DFT results

La3ScSb5 (P63/mcm) / r²SCAN+rVV10 / modulus of elasticity in shear 36.5 GPa / E 91.9 GPa / Poisson ratio 0.26 / crystallographic density D_x 6.94 g cm⁻³ / bulk modulus 63.5 GPa / universal elastic anisotropy (A_U) 0.07
C11H10Cl2N2NiO (P-1) / r²SCAN+rVV10 / E above hull 270 meV per atom / E_coh per atom 4.91 eV/atom / crystallographic density D_x 1.82 g cm⁻³
C26H26F2O2Ti (C2) / r²SCAN+rVV10 / E above hull 191 meV per atom / E_coh per atom 5.05 eV/atom / crystallographic density D_x 1.47 g cm⁻³
GaRhSrZn (R3m) / r2SCAN / bare Drude plasma energy 5.02 eV / minimum unscreened ħω_p over polarizations 2.54 eV / lowest bulk plasmon energy 12.00 eV / plasmonic quality factor −ε_1/ε_2 at 633 nm 0.56 / solar absorptance α_s (opaque) 39 % / daylight transmittance of a 10 nm film 44 %
Cl10ORb3Sb2 (I4/mmm) / r²SCAN+rVV10 / V/N 29 A^3/atom
Sr2HgO2Br2 (C2/m) / r2SCAN / effective mass of holes at 7° to the a-axis 2.2 m0 / hole effective mass m_h* at 7° from the (001) normal 5.2 m0 / hole effective mass along b 7.0 m0
beta-cerium disulfide / r2SCAN / reflectance (λ = 450 nm) 30 % / reflectance (λ = 550 nm) 30 % / reflectance (λ = 633 nm) 27 % / reflectance (λ = 650 nm) 27 %
CuHf2Ir (P2_1/m), 193Ir Mössbauer resonance / r2SCAN / Ir IS vs. Ir metal 2.32 mm/s
Ti2Zr (Cmcm) / r2SCAN / avg. Im ε_inter for λ from 800 to 2500 nm 49
Lu2O5Ti (Cmcm) / r2SCAN / V/N 14 A^3/atom
Y12Pd6Bi (Im-3) / r2SCAN / DOS at E_F 0.53 per eV per atom
In2Sr2Zn (C2/m) / r2SCAN / electric field gradient (EFG) V_zz at zinc nuclei 3.92 ×10²¹ V/m² / electric field gradient asymmetry η at the zinc nucleus 0.07 / magnitude of the Zn quadrupole coupling constant 11.6 MHz / position of the highest-frequency peak in the zinc NQR spectrum 3.47 MHz
CaIrPtGe2 (P4/nmm) / r2SCAN / DOS at the Fermi level (SOC included) 0.37 per eV per atom
Ca2N2Sn3Sr5 (Cmmm) / r2SCAN / bare Drude plasma energy 1.64 eV / minimum unscreened ħω_p over polarizations 0.58 eV / lowest bulk plasmon energy 7.40 eV / solar absorptance α_s (opaque) 63 % / daylight transmittance of a 10 nm film 39 % / width of the energy range where the principal components of Re ε differ in sign 0.00 eV
BaInLiSb2 (I-4m2) / r²SCAN+rVV10 / In–Sb nearest-neighbor distance 2.88 angstrom / Li–Sb nearest-neighbor distance 2.88 angstrom / Ba–Sb nearest-neighbor distance 3.69 angstrom
AuO6Pt3 (Cmmm) / r2SCAN / electron occupation of the 5d subshell per platinum atom 7.8 / Pt 5d-band center vs. E_F (occupied states) -4.01 eV / electron occupation of the 5d subshell per gold atom 9.4 / Au 5d-band center vs. E_F (occupied states) -2.87 eV / electron occupation of the 2p subshell per oxygen atom 4.9 / O 2p-band center vs. E_F (occupied states) -5.26 eV
Hf4InPd15 (P4/mmm) / r2SCAN / Hf–Pd nearest-neighbor distance 2.74 angstrom / Pd–In nearest-neighbor distance 2.82 angstrom
Na2LaSmS4 (P2/m) / r²SCAN shifted to the HSE06 gap / index of refraction for 589 nm light polarized perpendicular to the bc-plane 2.24 / index of refraction along b at a wavelength of 589 nm 2.39 / index of refraction for c-polarized light (589 nm) 2.39
K5PPo (P4/mmm) / r²SCAN+rVV10 / K–P nearest-neighbor distance 3.25 angstrom / first-neighbor distance r(K–K) 3.39 angstrom / K–Po nearest-neighbor distance 3.78 angstrom
FInNb4O5 (P4/mmm) / r2SCAN / PDOS(E_F) of indium 5s orbitals per eV per atom of In 0.002 / PDOS(E_F) of indium 5p orbitals per eV per atom of In 0.014 / PDOS(E_F) of niobium 4d orbitals per eV per atom of Nb 0.43 / PDOS(E_F) of oxygen 2p orbitals per eV per atom of O 0.025 / PDOS(E_F) of fluorine 2p orbitals per eV per atom of F 0.029
KNaSnF6 (Pna21) / r2SCAN / average Bader volume of K 19.4 Å^3 / average Bader volume of Na 8.2 Å^3 / average Bader volume of Sn 9.3 Å^3 / average Bader volume of F 16.9 Å^3
AlMoSc (Imma) / r2SCAN / bulk modulus 131 GPa
AsSeU (P4/nmm) / r2SCAN / real relative permittivity (n² − k²) at 633 nm 1.3 / imaginary part of the relative permittivity at 633 nm 5.2
CsRbZrF6 (P-31c) / r2SCAN / electron occupation of the 2p subshell per fluorine atom 5.6 / occupied F 2p band centre relative to the VBM -0.80 eV
Mg3Pd12Sb (P4/mmm) / r2SCAN / C_abs/V of a small sphere in water (400–700 nm) 16 μm²/μm³ / C_abs/V of a small sphere in water (700–1350 nm) 4.6 μm²/μm³
AgBr4Rb2Tl (Cmcm) / r²SCAN+rVV10 / average Bader volume of Rb 28.1 Å^3 / average Bader volume of Tl 34.9 Å^3 / average Bader volume of Ag 24.2 Å^3 / average Bader volume of Br 42.2 Å^3
NaSCN·2H2O (C2/c) / r²SCAN+rVV10 / linear pressure coefficient of E_g 129 meV/GPa / calculated dE_g/d ln V -2.37 eV / calculated volume deformation potential of the minimum direct band gap -2.47 eV / bulk modulus 18.5 GPa
CdCsLaSe3 (Cmcm) / r²SCAN+rVV10 shifted to the HSE06 gap / direct absorption edge (α = 1 μm⁻¹) 3.12 eV / calculated E_onset − E_g 0.08 eV / direct absorption edge (α = 10 μm⁻¹) 3.68 eV / direct optical absorption coefficient α at λ = 589 nm 0.00 per μm / theoretical maximum power conversion efficiency of a 0.5 μm thick solar cell from direct absorption 3.3 %
ErVO4 (erbium orthovanadate) (I4_1/amd) / r2SCAN / m_e* 1.20 m0
Eu2F8Ti (C2/m) / r2SCAN / electron occupation of the 5d subshell per europium atom 0.7 / Eu 5d-band center vs. E_F (occupied states) -6.73 eV / electron occupation of the 4f subshell per europium atom 6.6 / Eu 4f-band center vs. E_F (occupied states) -0.56 eV / electron occupation of the 3d subshell per titanium atom 1.9 / Ti 3d-band center vs. E_F (occupied states) -4.88 eV
Cu3Li5O6 (P1) / r2SCAN / calculated E_g (direct) 0.49 eV
Sr2ZnBi5 (I4mm) / r²SCAN+rVV10 / electron occupation of the 3d subshell per zinc atom 10 / Zn 3d-band center vs. E_F (occupied states) -7.45 eV / electron occupation of the 6s subshell per bismuth atom 1.9 / Bi 6s-band center vs. E_F (occupied states) -10.88 eV / electron occupation of the 6p subshell per bismuth atom 3.6 / Bi 6p-band center vs. E_F (occupied states) -2.50 eV